DFT results

We ran rev-vdW-DF2 on gaseous TiC20H40O5, the monomer of Ti2(thd)2(OiPr)6 (from the crystal with space group P-1, 1 formula unit per primitive cell, hypothetical packing copied from the Hf analogue, an ordered model of a disordered crystal) and found that its molecular dipole moment is 3.26 D and its lowest harmonic wavenumber is 11 cm⁻¹. When the reaction Zn-O + H2S → Zn-SH + H-O of one molecule with one Zn-O bond in amorphous InGaZnO4 (at one 1.92 Å bond picked as typical, with the attacked Zn bonded to 4 O, and the leaving O to 1 Ga, 1 Zn and 1 In at angles of 110° and 113° to the bond) is calculated with r2SCAN on r2SCAN+rVV10 geometries (remark: barely checked against measurements; a learned potential made the glass; other bonds change too; probably about 0.2 eV too low, to judge by coupled cluster on molecules; the search is unsure in glasses with a metal), the energy of the transition state with respect to the separated reactants (free molecule and glass) is 4.50 eV and the reaction barrier measured from the molecule's most stable state beside the bond is 0.34 eV. We ran PBEsol on HSE06 geometries on a complex of Be incorporated on the Al sublattice and S incorporated on the N sublattice (Be_Al–S_N) in wurtzite aluminum nitride (space group P6_3mc) (charge +1, spin 1/2, about Cs symmetry, nucleus: N with 3 Al at 1.90 Å, with the most spin) and found that its ¹⁴N isotropic hyperfine coupling constant is 14.8 MHz, its axial part b of the ¹⁴N hyperfine interaction (A∥ = a_iso + 2b) is 26.6 MHz, its ¹⁴N quadrupole coupling constant e²qQ/h is 4.37 MHz and its Voronoi atomic spin population ρ is 0.577 electrons. When MeOH adsorbed on GaN(10-10), with one F on each top Ga and one H on each top N (coverage 1.01 per nm², intact) is calculated with RPBE-D3//r2SCAN+rVV10 (remark: not checked against measurements), the adsorption energy, negative when adsorption is favourable is -0.72 eV. We ran r2SCAN ΔSCF on r2SCAN+rVV10 geometries on an N atom (in C10H31N5Ta; bonded to 2 C and Ta; one of 4 alike) of reacted Ta(NMe2)5 (turned into C10H31N5Ta (with H from the slab, on O)) on hydroxylated anatase TiO2(001), with 4.7 terminal OH per nm² (coverage 0.78 per nm²) (remark: not checked against measurements; the real surface's full reconstruction is left out; other products may be lower) and found that its nitrogen 1s core-level binding-energy shift relative to N bonded to 2 C and Ta in gaseous Ta[N(CH3)2]5, mean of 5 atoms of this kind is -0.01 eV, its initial-state part of the N 1s shift relative to N bonded to 2 C and Ta in gaseous Ta(NMe2)5, a mean over 5 such atoms is 0.90 eV and its final-state contribution to the N 1s core-level shift vs. N bonded to 2 C and Ta in gas-phase Ta(NMe2)5, averaged over 5 such atoms is -0.91 eV. We ran r2SCAN+rVV10 on a freestanding (001)-oriented Hf0.5Zr0.5O2 thin film 6 cation layers thick, cut from the ferroelectric orthorhombic Pca2_1 phase (polar axis c, Hf and Zr in alternate planes, with 4 H2O taken up on each face per 26 Å² cell, faces named by its polarization as cut) (remark: not checked against measurements; the film left that phase as it relaxed, and what it became depends on the search) and found that its absolute off-diagonal in-plane component of the excess stress tensor per face, with one axis along the 5.04 Å cell edge is 0.20 N/m. When the reactant-side complex along the gas-phase abstraction path from RuF5 + GeH3 to RuF4 + GeH3F (quintet) is calculated with ωB97X-D3(BJ), the sum of atomic spin populations over the first reactant is 3.06. We ran HSE06+D3(BJ) on an S vacancy with added H near the interface of amorphous SiO2 on monolayer MoS2 (1.5 Å into the monolayer MoS2 from interface 1) (remark: one site in one model) and found that its total spin magnetic moment (q = +1) is 0.00 μB, its nearest-neighbor distance of the H atom, to Mo, charge state +1 is 2.037 Å and its IAO charge on the hydrogen atom (q = +1) is -0.24 e. We ran RPBE on rescaled r2SCAN geometries on a pair of Ti atoms, each substituting for Al, in aluminum (space group Fm-3m) (108-site supercell, 4.96 Å apart, on lattice sites 4.88 Å apart, sharing 2 host neighbours) (remark: the same calculation in r2SCAN missed its lab check on indium's pairs in Cu and Ag) and found that its binding energy Eb (positive values indicate an attractive interaction) is 0.020 eV. We ran rev-vdW-DF2 on the splitting of surface-bound H2O into surface-bound OH and one hydrogen adatom on rhodium (211) precovered with methylcyclopentadienyl at an areal density of 1.7 nm⁻² (1.78 nm² cell) (remark: this method missed its lab check on clean surfaces' barriers; the layer has a lower arrangement that the search missed; counts from the reactant's rearranged layer; any barrier to entering the layer is left out) and found that its transition-state energy relative to the gas-phase reactant is 0.08 eV. When N at the coincidence interface of Cu(111) with Ta-terminated rock-salt TaN(111) (one solute atom per 0.72 nm², matched at 13:9 surface cells, rotated by 13.9°, TaN strained by -2.3% and -2.3%) is calculated with r²SCAN (remark: not checked against measurements; an idealized interface, with no sites tried inside the TaN; the partner has distorted; the conductor would break within itself first), the free-surface segregation energy from an interstitial site in bulk Cu (negative if bound), solute on the TaN fracture surface is -5.05 eV. When the removal of one surface atom as Si(g) on bare buckled-dimer Si(100), p(2×2) cell, following sulfur adsorption to 6.8 × 10¹⁴ cm⁻² (1.18 nm² cell) is calculated with rev-vdW-DF2//r2SCAN+rVV10 (remark: not checked against measurements; a rebuilt layer, which a real surface needn't reach; an upper bound), the ΔE_removal at the most favorable site found, with any ligands drawn from the surface is 5.62 eV.